Computed values

Calculations on CaNb₂CN₂ (P6₃/mmc) with DFT-PBEsol yield a logarithmic average phonon frequency ω_log of 28.1 meV, a London penetration depth λ_L in the clean limit of 72 nm, a clean-limit coherence length of 148 nm, a relative spread of the superconducting gap Δ_k across the Fermi surface of 23 % and a λ⟨ω²⟩ of 841 meV².
Calculations on B₅CN₄ (Immm) (spin-orbit: if heavy) with DFT (r2SCAN) yield a logarithmic average phonon frequency ω_log of 36.9 meV and a λ⟨ω²⟩ (r2SCAN, with any SOC correction) of 1033 meV².
Calculations on Be4Si2C5 (P-3m1) with DFT (r2SCAN) yield a logarithmic average phonon frequency ω_log of 47.3 meV, a λ_L (clean limit, r2SCAN) of 52 nm, a ξ_0 (clean limit, r2SCAN) of 53 nm, a superconducting gap variation over the Fermi surface (r2SCAN) of 30 % and a λ⟨ω²⟩ (r2SCAN) of 2187 meV².
Calculations on the yttrium aluminum nitride Y₆Al₂N (Fm3̄m) with DFT-PBEsol yield a logarithmic average phonon frequency ω_log of 18.5 meV, a London penetration depth λ_L in the clean limit of 91 nm, a clean-limit coherence length of 991 nm and a λ⟨ω²⟩ of 273 meV².
With DFT (r2SCAN), we obtain for Cu₃AgBe₂ intermetallic (Imm2) (spin-orbit: if heavy) a logarithmic average phonon frequency ω_log of 20.8 meV, a clean-limit London penetration depth (r2SCAN, with any spin-orbit correction) of 37 nm, a clean-limit coherence length (r2SCAN, with any SOC correction) of 7542 nm and a λ⟨ω²⟩ (r2SCAN, with any SOC correction) of 340 meV².
With DFT-PBEsol, we obtain for Zr₃Mo₃SiC₅ (R3m) a logarithmic average phonon frequency ω_log of 19.4 meV, a London penetration depth λ_L in the clean limit of 119 nm, a clean-limit coherence length of 21 nm, a relative spread of the superconducting gap Δ_k across the Fermi surface of 56 % and a λ⟨ω²⟩ of 704 meV².
Calculations on Sc3C4 (Cmcm) (spin-orbit: if heavy) with DFT (r2SCAN) yield a logarithmic average phonon frequency ω_log of 38.3 meV and a λ⟨ω²⟩ (r2SCAN, with any SOC correction) of 789 meV².
Calculations on TiNb₂ intermetallic (P3̄m1) (spin-orbit: if heavy) with DFT (r2SCAN) yield a logarithmic average phonon frequency ω_log of 14.7 meV, a clean-limit London penetration depth (r2SCAN, with any spin-orbit correction) of 59 nm, a clean-limit coherence length (r2SCAN, with any SOC correction) of 9 nm, a spread of the SC gap Δ(k) over the FS (r2SCAN, incl. any SOC correction) of 16 % and a λ⟨ω²⟩ (r2SCAN, with any SOC correction) of 421 meV².
With DFT (r2SCAN), we obtain for the molybdenum aluminum silicide Mo₂AlSi₃ (P3₁12) (spin-orbit: if heavy) a logarithmic average phonon frequency ω_log of 29.1 meV and a λ⟨ω²⟩ (r2SCAN, with any SOC correction) of 219 meV².
With DFT (r2SCAN), we obtain for L12 VRh₃ (spin-orbit: if heavy) a logarithmic average phonon frequency ω_log of 21.0 meV and a λ⟨ω²⟩ (r2SCAN, with any SOC correction) of 145 meV².
With DFT-PBEsol, we obtain for TlIn₈Pb₂ intermetallic (I4/mmm) a logarithmic average phonon frequency ω_log of 4.7 meV, a London penetration depth λ_L in the clean limit of 36 nm, a clean-limit coherence length of 186 nm, a relative spread of the superconducting gap Δ_k across the Fermi surface of 28 % and a λ⟨ω²⟩ of 48 meV².
Calculations on the yttrium nickel boride Y₃Ni₂B₆ (Immm) (spin-orbit: if heavy) with DFT (r2SCAN) yield a logarithmic average phonon frequency ω_log of 36.4 meV, a clean-limit London penetration depth (r2SCAN, with any spin-orbit correction) of 59 nm, a clean-limit coherence length (r2SCAN, with any SOC correction) of 641 nm and a λ⟨ω²⟩ (r2SCAN, with any SOC correction) of 880 meV².
Calculations on AcZn₂ intermetallic (Imma) with DFT (r2SCAN) yield a logarithmic average phonon frequency ω_log of 7.4 meV, a λ_L (clean limit, r2SCAN) of 77 nm, a ξ_0 (clean limit, r2SCAN) of 33 nm, a superconducting gap variation over the Fermi surface (r2SCAN) of 25 % and a λ⟨ω²⟩ (r2SCAN) of 99 meV².
With DFT (r2SCAN), we obtain for the niobium aluminum boride NbAl₃B₈ (P6/mmm) a logarithmic average phonon frequency ω_log of 42.1 meV, a λ_L (clean limit, r2SCAN) of 42 nm, a ξ_0 (clean limit, r2SCAN) of 216 nm, a superconducting gap variation over the Fermi surface (r2SCAN) of 35 % and a λ⟨ω²⟩ (r2SCAN) of 1637 meV².
Calculations on TiNb4O5 (P4/mmm) with DFT-PBEsol yield a logarithmic average phonon frequency ω_log of 27.5 meV, a London penetration depth λ_L in the clean limit of 61 nm, a clean-limit coherence length of 876 nm and a λ⟨ω²⟩ of 434 meV².
With DFT (r2SCAN), we obtain for the actinium arsenide Ac₄As₃ (Pm3̄m) a logarithmic average phonon frequency ω_log of 9.8 meV and a λ⟨ω²⟩ (r2SCAN) of 35 meV².
With DFT (r2SCAN), we obtain for the titanium tantalum sulfide Ti₃TaS₄ (P6̄m2) a logarithmic average phonon frequency ω_log of 27.5 meV and a λ⟨ω²⟩ (r2SCAN) of 240 meV².
With DFT-PBEsol, we obtain for the scandium zirconium niobium nitride Sc₃ZrNb₂N₆ (Cmcm) a logarithmic average phonon frequency ω_log of 39.3 meV, a London penetration depth λ_L in the clean limit of 78 nm, a clean-limit coherence length of 324 nm, a relative spread of the superconducting gap Δ_k across the Fermi surface of 41 % and a λ⟨ω²⟩ of 930 meV².
With DFT (r2SCAN), we obtain for the lithium magnesium silicide Li₃MgSi₄ (C2) a logarithmic average phonon frequency ω_log of 17.4 meV, a λ_L (clean limit, r2SCAN) of 77 nm, a ξ_0 (clean limit, r2SCAN) of 111 nm, a superconducting gap variation over the Fermi surface (r2SCAN) of 36 % and a λ⟨ω²⟩ (r2SCAN) of 397 meV².
Calculations on La2YMg2 (R-3m) with DFT-PBEsol yield a logarithmic average phonon frequency ω_log of 8.5 meV, a London penetration depth λ_L in the clean limit of 86 nm, a clean-limit coherence length of 624 nm and a λ⟨ω²⟩ of 60 meV².
With DFT-PBEsol, we obtain for the tantalum niobium carbide TaNb₃C₄ (Pm3̄m) a logarithmic average phonon frequency ω_log of 27.6 meV, a London penetration depth λ_L in the clean limit of 35 nm, a clean-limit coherence length of 61 nm, a relative spread of the superconducting gap Δ_k across the Fermi surface of 27 % and a λ⟨ω²⟩ of 1280 meV².
Calculations on SnSbSe₃ (R3m) with DFT-PBEsol yield a logarithmic average phonon frequency ω_log of 8.3 meV, a London penetration depth λ_L in the clean limit of 74 nm, a clean-limit coherence length of 50 nm, a relative spread of the superconducting gap Δ_k across the Fermi surface of 23 % and a λ⟨ω²⟩ of 114 meV².
With DFT (r2SCAN), we obtain for the titanium niobium carbide Ti₂NbC₃ (P3̄m1) (spin-orbit: if heavy) a logarithmic average phonon frequency ω_log of 39.1 meV, a clean-limit London penetration depth (r2SCAN, with any spin-orbit correction) of 48 nm, a clean-limit coherence length (r2SCAN, with any SOC correction) of 179 nm, a spread of the SC gap Δ(k) over the FS (r2SCAN, incl. any SOC correction) of 34 % and a λ⟨ω²⟩ (r2SCAN, with any SOC correction) of 1298 meV².
With DFT-PBEsol, we obtain for AgSbTe₃ (R3m) a logarithmic average phonon frequency ω_log of 8.2 meV, a London penetration depth λ_L in the clean limit of 40 nm, a clean-limit coherence length of 203 nm, a relative spread of the superconducting gap Δ_k across the Fermi surface of 36 % and a λ⟨ω²⟩ of 72 meV².